Computed values

LAK on r2SCAN geometries predicts that a Ga atom (bonded to 5 O at 1.92 to 2.04 Å) in amorphous In-Ga-Zn oxide (In:Ga:Zn = 1:2:1) (defect-free, quenched sample 8) (remark: such values missed their lab check; a learned potential made the glass) has a quadrupole coupling C_Q of ⁷¹Ga of 20.4 MHz.
DFT-HSE06 gives the Ga_{As}-Zn_{Ga} complex in zinc-blende gallium(III) arsenide [F-43m] (charge 0, spin 1/2, about Cs symmetry, nucleus: Zn with 3 As at 2.39 to 2.40 Å, part of the defect, 3.13 Å from the atom with the most spin) (remark: probably depends on the cell's size) a quadrupole coupling eQVzz/h of ⁶⁷Zn of 53.5 MHz, a field-gradient asymmetry η of 0.02, a net spin on the atom (in its Voronoi cell) of 0.002 electrons, a net s spin on the atom (in its PAW sphere) of -0.001 electrons, a net p spin on the atom (in its PAW sphere) of 0.001 electrons and a net d spin on the atom (in its PAW sphere) of 0.001 electrons.
rev-vdW-DF2 gives Mo(321): MoO(acac)* -> MoO* + acac* (acac: acetylacetonate) (remark: this method missed its lab check) an activation barrier from the adsorbed reactant of 0.67 eV.
r2SCAN ΔSCF on r2SCAN+rVV10 geometries predicts that an O atom (bonded to C and Ta; accepting an H bond from O; one of 5 alike) of intact adsorbed Ta(OMe)5 on α-cristobalite SiO2(101) with 4.9 single silanols per nm² (coverage 0.61 per nm²) (remark: its lab check passed, but had no case like this) has a core-level O 1s binding energy (from the vacuum level of the adsorbate-free surface, calibrated to one measured line) of 536.79 eV, a core-level O 1s binding-energy shift (relative to the substrate's own line) of -1.19 eV, an initial-state part of the O 1s shift (relative to the substrate's own line) of -0.64 eV and a final-state (screening) part of the O 1s shift (relative to the substrate's own line) of -0.55 eV.
DFT-r2SCAN gives the 4H polytype of SiC (P6₃mc) with manganese substituted for 2.78% of its silicon atoms (1.3×10²¹ dopants per cm³) (ordered array of neutral impurities on quasi-cubic (k) sites, 4 nearest-neighbor C, pure host's r2SCAN lattice, local symmetry 3m, spin-orbit coupling neglected) (remark: not checked against measurements; another form is close in energy, and other methods may prefer it) a shift on doping of the fourth-lowest level into which the conduction band edge splits (minority spin) of 0.273 eV, a spectral weight of the fourth-lowest level into which the conduction band edge splits (minority spin) of 16 %, a shift on doping of the fifth-lowest level into which the conduction band edge splits (minority spin) of 0.733 eV and a spectral weight of the fifth-lowest level into which the conduction band edge splits (minority spin) of 10 %.
DFT-HSE06 gives vanadium on the Ti site in anatase titania [I4₁/amd] (charge +2, spin 1/2, about C1 symmetry, nucleus: O with 3 Ti at 1.91 to 2.00 Å, 2.72 Å from the atom with the most spin, mean of 2 alike) (remark: a lower, rearranged state exists) an isotropic ¹⁷O hyperfine coupling a of -8.58 MHz, an axial ¹⁷O hyperfine coupling b (A∥ = a + 2b) of -6.27 MHz, a net spin on the atom (in its Voronoi cell) of 0.035 electrons, a net s spin on the atom (in its PAW sphere) of 0.001 electrons and a net p spin on the atom (in its PAW sphere) of 0.032 electrons.
DFT-r2SCAN predicts that a Zn atom (bonded to 4 O; 3.84 Å from the defect) at an O vacancy (charge 0; the missing O was bonded to 2 In and 2 Zn; nearest metals In at 1.7 Å, Zn at 1.9 Å, Zn at 2.1 Å, In at 2.9 Å and Zn at 3.2 Å) in amorphous InZnO_x (In/Zn = 1/5) (remark: not checked against measurements; a learned potential made the glass; it may ionize in a larger cell; with the core hole its sign may differ) has an initial-state Zn 1s binding-energy shift (relative to its element's mean in the defect-free film) of -0.19 eV and an initial-state Zn 1s binding-energy shift (relative to the same atom without the defect) of 0.04 eV.
HSE06 ΔSCF on r2SCAN geometries predicts that an O atom (neighbours Ga at 1.96 Å (which has 5 O), In at 2.03 Å (4 O), In at 2.16 Å (5 O); 2.79 Å from the defect) at an O vacancy holding one H (charge +1; as H on metal; the missing O was bonded to 1 In and 2 Ga; nearest metals Ga at 1.9 Å, Ga at 1.9 Å, In at 2.4 Å, In at 3.4 Å and Ga at 3.5 Å) in amorphous In-Ga oxide (In:Ga = 1:1) (remark: not checked against measurements; a learned potential made the glass; without the cell's charged background, about 0.2 eV higher per unit of positive charge) has a core-level O 1s binding-energy shift (relative to its element's mean in the defect-free film) of 0.15 eV.
DFT-HSE06 predicts that the F_{O}-F_{O} complex in HfO₂ (hafnia) [Pca2₁] (charge +1, spin 1/2, on the O site with 3 Hf at a mean 2.10 Å and the O site with 3 Hf at a mean 2.10 Å, about C1 symmetry, nucleus: Hf with 7 O at 2.06 to 2.23 Å, 3.33 Å from the atom with the most spin) (remark: hardly checked against measurements for such a metal; this charge is never the stable one; the electron may be partly the host's own; the orbital term is left out, and may be large; the isotropic part lacks core polarization) has an isotropic ¹⁷⁷Hf hyperfine coupling a of -9.83 MHz and an axial ¹⁷⁷Hf hyperfine coupling b (A∥ = a + 2b) of 1.96 MHz.
r2SCAN with HSE06 band edges gives a Gd_{Ga} center in luzonite AlAs₄Ga₃ (chemically ordered alloy, growth conditions giving the lowest formation energy, Δμ(Gd) = -3.61 eV, Δμ(Ga) = -0.9 eV with respect to elemental Gd and Ga) (remark: the guest's 4f shell is frozen; not checked against measurements) a formation energy with Fermi level at valence band top (charge 0) of 2.34 eV and a formation energy with Fermi level in mid gap of 2.34 eV.
r2SCAN+rVV10//rev-vdW-DF2 predicts that CH₃N(CH₃)CH₂CHNCH₃/NiAl(100) (Al-terminated) (remark: the same calculation in rev-vdW-DF2 missed its lab check) has an adsorption energy (negative if bound) of -3.74 eV and a formation energy (against CH4(g), NH3(g) and H2(g)) of 3.03 eV.
ωB97M-V/SMD//B3LYP-D4 predicts that the aqueous cleavage of the B-O bond of BF2-OSi(OH)3 (a cluster model of borosilicate glass) by HO2⁻ (keeping its O-O bond) (explicit solvation by 3 further H2O, 1 mol dm⁻³ etchant, by an associative mechanism) (remark: this method missed its lab check; rough, as its top isn't a saddle) has a Gibbs energy barrier at 25 °C (largest rise from the reactants or any minimum reached first) of 110.7 kJ/mol and a log10 of the Eyring rate per bond in s⁻¹ (25 °C, 1 mol/L of etchant) of -6.6.
DFT-r2SCAN gives an Mo atom inserted into amorphous TiO₂ (charge q = +6, average of all cells) (remark: not checked against measurements; a learned potential made the glass; a saddle is unconfirmed; a lower path may be missing) a barrier to migrate 10 Å from its lowest site of 4.22 eV.
ωB97M-V/SMD//B3LYP-D4 predicts that the second intermediate along the pathway by which H₃PO₄ breaks the Ga–P bond of Ga(OH)₂(H₂O)-PH₂ (a cluster representing GaP) in water (6 further explicit waters, etchant at 1 mol/L, a path on which the metal first binds the new group; at this point: with the bond whole and a new group other than water on the metal) has a Ga-P Wiberg bond order (bond to the leaving group) of 0.50, an intrinsic atomic orbital charge on the central Ga of 1.16 e and an intrinsic atomic orbital charge on the leaving P of 0.26 e.
RPBE gives an isolated W adatom on Ta(110) with 25% Ru in the top layer (remark: the same calculation in r2SCAN+rVV10 missed its lab check on metal adatoms; the added element's arrangement is assumed) an adsorption energy from the free atom (negative if bound) of -6.043 eV.
optB86b-vdW on r2SCAN geometries predicts that Cd diffusion by exchange with a vacancy in ZrB₂ (zirconium diboride) [P6/mmm] (substitutional on the Zr site, paired with a Zr vacancy, chemical potentials limited by the elemental phases or spontaneous vacancy formation, competing compounds neglected) (remark: the same calculation in r2SCAN missed its lab check; may not be converged with the cell's size; diffusion in real samples may be far faster) has an activation energy of diffusion with equilibrium vacancies (Zr-rich) of 10.43 eV and an activation energy of diffusion with equilibrium vacancies (B-rich) of 7.27 eV.